Substitutional iridium on the osmium site in Os₃UB₂ (P6/mmm) (doped with 5.56% iridium) was studied in PBEsol, where its lattice parameter a equals 5.516 Å, its unit cell dimension c equals 2.945 Å, its mean dopant-site bond length (CN = 4) equals 2.175 Å and its per-atom volume change ΔV/V0 equals 0.068 %.
A neutral oxygen interstitial in InZnAu₄Sr (I4̄m2) (28-atom host supercell, chemical potentials taken from the elemental phases) was studied in r²SCAN+D4, where its defect formation enthalpy ΔHf equals -1.31 eV.
A (101) film of Cu₃AgPd₂ (t_film ≈ 8 Å, surface ∥ parent {310}_cubic) was studied in LDA, where its mean density of states in a window of roughly ±0.2 eV centred on EF equals 0.371 states/eV per atom.
The (101̄0) surface plane of RhNaRb₂Br₆ (P3̄m1) (12.7 Å thin film) was studied in HSE12s, where its IP equals 6.65 eV.
Within PBEsol, the (100) surface of Sc2ZrIn (I4/mmm) (13.1 Å film) is found to have a work function φ of 3.53 eV.
A sheet of W3MoS8 (Pm) (1 layer) was studied in TM, where its IP equals 5.80 eV.
The (100) surface of ZrAl2Si (I4/mmm) (9.6 Å film) was studied in r²SCAN, where its E_surf equals 1.65 J/m^2.
AuSr₂ (Pnnm) was studied in r²SCAN+SOC, where its mean density of states in a window of roughly ±0.4 eV centred on EF equals 0.665 states/eV per atom.
Within r²SCAN, substitutional manganese on the gallium site (site 1 of 2) in monoclinic Ga₂S₃ (Cc) (1-in-24 replacement) is found to have a substitution energy of 0.55 eV.
Within optPBE-vdW, a neutral Se-on-S antisite (site 1 of 9) in a sheet of W2Mo3S9Se (30-atom cell) (remark: doubtful) is found to have an IP of 5.82 eV.
A (110) film of Ru₃Sc₄Si (about 9 Å thick, orientation given in the ordered crystal's axes, with nickel in place of the outermost ruthenium) was studied in HSE06, where its theoretical electronic band gap equals 0.00 eV.
Within LDA, Ti4Ru2NiPtBi4 (I-4) is found to have an effective mass of electrons of 1.07 m_e.
Al substituting for Sn (site 1 of 2) in Mn2FeSn3 (Cmmm) (1 in 18) was studied in HSE06, where its mean density of states in a window of roughly ±0.4 eV centred on EF equals 0.320 states/eV per atom, its spin polarisation in the vicinity of the Fermi level equals 4.64 %, its net spin magnetisation per cell equals 61.22 μB and its largest on-site spin moment equals 4.098 μB.
Within HSE06, substitutional sulfur on the tellurium site in PbGeTeO₆ (P312) (1-in-6 replacement) (remark: doubtful: it includes the strain energy of another functional's geometry) is found to have a substitution energy of 1.44 eV.
Substitutional palladium on the platinum site in In₃Pt₂ (P3̄m1) (1-in-18 replacement) was studied in r²SCAN+SOC (remark: doubtful: it includes the strain energy of another functional's geometry), where its substitution energy equals 0.01 eV.
Within LDA, the (100) surface of RbMoPO5Cl (P4/nmm) (9.7 Å film) is found to have an IP of 4.86 eV.